Compound & Symmetry & System & Functional & Remark & Result \\
\hline
L12 Rh3Nb & - & copper on the rhodium site, 4.17% Cu & r2SCAN & - & lattice constant a 3.862 Å; mean distance from the doped site to its 12 nearest neighbours 2.726 Å; change in volume per atom -0.290 % \\
SnGa2Ag9 & No. 123 & cadmium on the silver site (site 2 of 4), 1 in 18 & HSE06 & doubtful & density of states within about 0.4 eV of the Fermi level 0.241 states/eV per atom \\
Zr2TaWC4 & P2/m & neutral C vacancy (next to 1 Ta, 2 W and 3 Zr), 32-atom cell & r2SCAN & - & mean outward shift of the defect site's first shell of neighbours 0.116 Å; largest shift of a host atom 0.163 Å \\
In2Ag9Sr3 & No. 12 & calcium on the strontium site (18-fold site), 1 in 6 & PBEsol & - & substitution energy 0.25 eV \\
ordered PbS0.4Se0.6 & No. 71 & - & LDA & doubtful & hole mass (harmonic mean over directions) 0.111 m_e \\
Sb2AsS2 & No. 12 & - & HSE06+D3(BJ) & - & calculated widest gap near the Fermi level 0.610 eV; calculated gap between filled and empty levels 0.610 eV \\
TiMn2O6 & P-31m & (10-10) surface, 4.1 Å film & HSE06 & not the ground state; doubtful: so small a gap may close between the k-points & calculated band gap 0.03 eV \\
FeLaCN & No. 129 & - & PET-OMat-S (machine-learned potential) & - & energy of formation -0.61 eV per atom \\